| Crystal | Space group | System | Theory | Remark | Result |
|---|---|---|---|---|---|
| Zn4BeSeTe4 | Cm | Ga_{Zn} center (site 4 of 4), 1 out of 12 | DFT (PBEsol) | doubtful | net spin moment of the cell 0.100 μB; largest spin moment on one atom 0.022 μB |
| Cu3NiRu | I4mm | (110) surface plane, 7.1 Å thin film | DFT (PBEsol) | - | mean distance to the nearest neighbour 2.442 Å; distance between the film's outermost nuclei 5.339 Å; shortest distance between two atoms 2.410 Å |
| SnGeSe2 | Pmc2_1 | two-dimensional crystal, 1-layer | rVV10 | doubtful | ionization potential 4.91 eV |
| Zn3Pt3Ge2 | Pm | Mg_{Zn} center (next to 5 Pt and 1 Zn), 8.33% Mg doping | optB88-vdW | - | density of states within about 0.4 eV of the Fermi level 0.319 states/eV per atom |
| Ni2GeSi | - | (010)-oriented film, ~12 Å thick, indexed on the ordered crystal's axes, outermost Ge replaced by Ta | DFT (r2SCAN) | - | density of states within about 0.2 eV of the Fermi level 0.530 states/eV per atom |
| AlIn2P2Sb | I-4m2 | Pb_{In} center, 1 out of 10 | DFT (r2SCAN) | doubtful: the moment doesn't fit the electron count, so bands are partly filled on this k-mesh | net spin moment of the cell 0.750 μB; largest spin moment on one atom 0.079 μB |
| MgSiO3 | C2/m | - | rigid-ion Morse (force field) | - | lowest optical phonon at the zone centre (negative if imaginary) -166.4 cm⁻¹ |
| SnPbSSe | R3m | (11-20) surface plane, 4.3 Å thin film | DFT (PBE) | - | ionization potential 4.71 eV |
| NbTi5N6 | C2/m | - | MACE-MPA-0 (machine-learned potential) | - | shear modulus (Hill average) 149.8 GPa; Young's modulus (Hill average) 376.0 GPa; Poisson's ratio (Hill average) 0.255; longitudinal speed of sound in a polycrystal 8.783 km/s; transverse speed of sound in a polycrystal 5.037 km/s; elastic Debye temperature 779.6 K |
| TiSiO4 | F-43m | V_{Ti} (q = 0) center, periodic cell with 24 atoms | DFT (PBEsol) | - | net spin moment of the cell 4 μB; largest spin moment on one atom 0.620 μB |
| WN | P6_3/mmc | Sb_{W} center (site 2 of 2), 1 out of 16 | r2SCAN+SOC | doubtful: it includes the strain energy of another functional's geometry | substitution energy 3.82 eV |
| GeTiO3 | - | Sb_{Ge} center in a sheet, 1 out of 6 | DFT (LDA) | doubtful | electron affinity 3.71 eV |
| SnSiGeO6 | P1 | neutral O vacancy (site 5 of 6), 27-atom cell | HSE06@PBE | - | calculated widest gap near the Fermi level 4.376 eV; calculated gap between filled and empty levels 4.376 eV |
| Cu4ICl3 | R3m | under -1% of biaxial strain in the (111) plane (on the ordered crystal's own axes) | DFT (PBEsol) | - | lattice constant a 7.671 Å; lattice constant c 9.526 Å |
| SrLi2GeS4 | I-42m | Ga_{Ge} center, (001)-oriented, in-plane biaxial strain of +0.8%, 1 of 4 sites doped | DFT (LDA) | - | substitution energy 0.74 eV |
| AlInCu2O4 | P-6m2 | - | SevenNet-0 (machine-learned potential) | - | formation energy -1.54 eV per atom |